## A15 Nb3Ga in Pm-3n, Al substituting for Ga, 12.5% Al
DFT (r2SCAN) results
density of states within about 0.4 eV of the Fermi level: 1.184 states/eV per atom

## Zr$_4$CN$_3$ in Pm-3m, no. 221
DFT (PBEsol) results
density of states within about 0.4 eV of the Fermi level: 0.285 states/eV per atom
shear modulus (Hill average): 170.1 GPa
Young's modulus (Hill average): 419.8 GPa
energy of mixing from ZrN and ZrC in the Fm-3m structure: -33.61 meV/atom

## ordered Sn$_{0.3}$Si$_{0.7}$ in I-4m2, no. 119, $\mathrm{Al_{Sn}}$ center (next to 4 Sn), 16.7% Al
DFT (r2SCAN) results
density of states within about 0.4 eV of the Fermi level: 0.119 states/eV per atom

## Y$_4$PS$_3$ in Pm-3m, no. 221
AM05 results
density of states within about 0.4 eV of the Fermi level: 0.367 states/eV per atom

## NbTi3Si4 in Pmmm, neutral Ti-on-Si antisite (site 1 of 2), 32-atom cell
DFT (PBE) results
density of states within about 0.4 eV of the Fermi level: 0.689 states/eV per atom

## MoRuN2 in P63/mmc
DFT (PBEsol) results
density of states within about 0.4 eV of the Fermi level: 0.710 states/eV per atom

## BaCaSb4 in Pm, neutral Ca-on-Sb antisite (site 1 of 4), 24-atom cell
DFT (PBEsol) results
density of states within about 0.4 eV of the Fermi level: 0.337 states/eV per atom

## Zr$_3$Ti$_4$NbN$_8$ in Pm, no. 6, $\mathrm{S_{N}}$ center (site 3 of 8), 12.5% S
DFT (r2SCAN) results
density of states within about 0.4 eV of the Fermi level: 0.341 states/eV per atom